Computed values

We ran PBE0-D3(BJ)//ωB97X-D3(BJ) on the gas-phase electron-impact dissociative ionization AsH2 + e⁻ → H⁺ + AsH + 2e⁻ (remark: not checked against measurements) and found that its thermochemical threshold energy at 0 K is 16.51 eV. We ran PBE0-D3(BJ)//ωB97X-D3(BJ) on the gas-phase dissociative ionization e⁻ + HfCpF3 → HfCpF2⁺ + F + 2 e⁻ (remark: not checked against measurements) and found that its thermochemical threshold energy at 0 K is 13.31 eV. When the fragmentation of gaseous SnCl3(O2CH) into SnCl3 and O2CH⁻ upon electron capture is calculated with ωB97M-V//ωB97X-D3(BJ) (remark: not checked against measurements), the thermochemical threshold energy at 0 K is 0.16 eV. We ran PBE0-D3(BJ)//ωB97X-D3(BJ) on the reaction RuF(CO)3(g) + e⁻ → Ru(CO)3⁺(g) + F⁻(g) + e⁻ (remark: not checked against measurements) and found that its thermochemical threshold energy at 0 K is 8.38 eV.